MgPb3Sn2Se6 in P3m1 by WC => calculated band gap 0.00 eV
monoclinic Co₄Ir in C2/m by SOGGA (remark: doubtful: it includes the strain energy of another functional's geometry) => ΔEf 0.06 eV/atom